Cd2HgSe2Te(010) slab in Cm, #8, 8.8 Å thick film by HISS => calculated smallest direct gap 2.158 eV
AgGaS2(100) slab in Pmn2_1, #31, 7.8 Å thick film by HSE06 => calculated smallest direct gap 2.756 eV; vs observed: bulk AgGaS2 (I-42d): band gap 2.6 eV